Computed values

V7Sn (I4/mmm), (100) face, thickness t = 8.5 Å by HSE → density of states within about 0.2 eV of the Fermi level 0.815 states/eV per atom